[r2SCAN] monoclinic Ce2PrPm3N6 (space group C2/m, #12): net magnetic moment excluding the Pr and Pm 4f moments = 0.00 μB per formula unit